Task: estimate the HSE06@PBE result for ordered AlP0.5Sb0.5 (space group R3m).
Answer: calculated band gap 1.06 eV